DFT results

Q: What does DFT (r2SCAN) give for TaNi<sub>4</sub>Pd in F-43m?
A: The Ni–Ni nearest-neighbor distance is 2.33 Å, the nearest-neighbour bond length d(Ni–Pd) is 2.74 Å and the nearest-neighbour bond length d(Ta–Ni) is 2.74 Å.

Task: estimate the r²SCAN+rVV10 result for Na<sub>3</sub>YU<sub>2</sub>Se<sub>6</sub> in C2/m.
Answer: mean atoms-in-molecules (AIM) basin volume for Na 9.6 Å^3, mean atoms-in-molecules (AIM) basin volume for Y 15.4 Å^3, mean atoms-in-molecules (AIM) basin volume for U 22.3 Å^3 and mean atoms-in-molecules (AIM) basin volume for Se 37.5 Å^3

Task: estimate the DFT (r2SCAN) result for V4Al2CN in P-3m1.
Answer: resistivity × MFP, worst axis 43.8 ×10⁻¹⁶ Ω m²

Task: estimate the DFT (r2SCAN) result for VAl<sub>13</sub> in C2/m.
Answer: single-crystal elastic constant C44 35.7 GPa, single-crystal elastic constant C55 53.1 GPa, single-crystal elastic constant C66 52.0 GPa, single-crystal elastic constant C15 0.7 GPa, single-crystal elastic constant C25 11.5 GPa and single-crystal elastic constant C35 1.6 GPa